First-principles data

formula	system	theory	remark	segregation energy of the most favorable segregation site, with respect to an interstitial site in bulk NiSi2 (negative for binding) [eV]
interstitial B at the Σ5 (210)[001] symmetric tilt grain boundary in fluorite NiSi2	one solute atom per 1.30 nm²	PBEsol	not checked against measurements	-3.34